Simulation summary

## Ca$_4$PtAu(101) surface in P4/mmm, no. 123, 12.1 Å thick
HSE06 results
computed VBM–CBM gap: 0.0 eV